Simulation summary

- diamond cubic Si in Fd-3m, Zn on Si's site next to interstitial Cr, net spin 4 μB at charge 0 and 5 μB at charge -1: r²SCAN (remark: such values missed their lab check) emission bandwidth at 0 K for hole capture by a center of charge -1 0.08 eV
- α-quartz SiO2 in P3221, Zr on Si's site next to a vacancy of Si, net spin 1 μB at charge -1 and 0 μB at charge -2: HISS (remark: the same atoms are lower as another defect; it has rearranged away from the named sites; such values missed their lab check) PL FWHM (0 K, electron capture, initial charge -1) 0.71 eV, emission bandwidth at 0 K for hole capture by a center of charge -2 0.70 eV